Formula & Case & Theory & Remark & Equivalent single-line IR intensity of the bleach (peak-height basis, per cell) [km/mol] \\
\hline
amorphous SiO2 with 4.1 OH per nm² & loss peak (mostly the O-H stretch of hydrogen-bonded OH bonded to Hf and Si) in the infrared difference spectrum (after less before, reacting groups only, field normal to the surface, 20 cm-1 line width) of the step O-H* + O-HfI3* → (O)2HfI2* + HI (earlier: HfI4 binds at O-H and loses I as HI), 1.5 nm² cell & r2SCAN+rVV10 & not checked against measurements; one small patch, and a learned potential made the glass; the product may have lower forms & 130 \\